DFT results

crystal & symmetry & functional & result & measured \\
\hline
BaAgCuTe2 & P3m1 & HSE06+D3 & calculated direct band gap 1.90 eV; calculated band gap with SOC 1.53 eV; mass per unit volume 6.74 g/cm3; energy above the convex hull of competing phases 95 meV per atom & - \\
orthorhombic perovskite AlScO$_{3}$ & - & HSEsol & calculated direct band gap 6.81 eV; mass per unit volume 4.39 g/cm3; energy above the convex hull of competing phases 13 meV per atom & density 4.28 g/cm³ (perovskite) \\
Na$_{3}$LaO$_{3}$ (sodium lanthanum oxide) & R-3 & HSE & calculated direct band gap 4.46 eV; calculated band gap with SOC 4.30 eV & - \\
GaIn$_{4}$SbAs$_{4}$ & I-4 & HSE & calculated direct band gap 0.41 eV; calculated band gap with SOC 0.25 eV; mass per unit volume 5.55 g/cm3; energy above the convex hull of competing phases 23 meV per atom & - \\
OsMg$_{15}$Br$_{6}$Cl$_{26}$ & C2/m & HSE & calculated direct band gap 3.76 eV; calculated band gap with SOC 3.47 eV & - \\
SrPbTi$_{2}$O$_{6}$ (strontium lead titanium oxide) & I4mm & HSE & calculated direct band gap 3.59 eV; calculated band gap with SOC 3.20 eV & Pb0.5Sr0.5TiO3 (alloy): optical gap 3.55 eV (film) \\
LaGa3Te6 & C2/c & HSE & calculated direct band gap 1.27 eV & - \\
Li4CdSi2Te3Se4 & C2 & HSE & calculated direct band gap 3.04 eV; calculated band gap with SOC 2.88 eV & - \\